Simulation summary

| compound | symmetry | case | functional | remark | result |
|---|---|---|---|---|---|
| boron monophosphide | No. 194 | - | LDA | - | electronic density of states near the Fermi level (within about 0.2 eV) 0.262 states/eV per atom; average v_F 10.39 10⁵ m/s; energy relative to zinc blende 1191 meV atom⁻¹ |
| WMo2 | No. 69 | - | GGA-PBE | - | electronic density of states near the Fermi level (within about 0.2 eV) 0.549 states/eV per atom; average v_F 7.535 10⁵ m/s |
| NbWCrN3 | P3m1 | - | r²SCAN | not the ground state; doubtful | electronic density of states near the Fermi level (within about 0.2 eV) 0.631 states/eV per atom |
| In2O3 | P-4m2 | on the lattice of Gd2O3 | AM05+U | - | electronic density of states near the Fermi level (within about 0.2 eV) 0.240 states/eV per atom |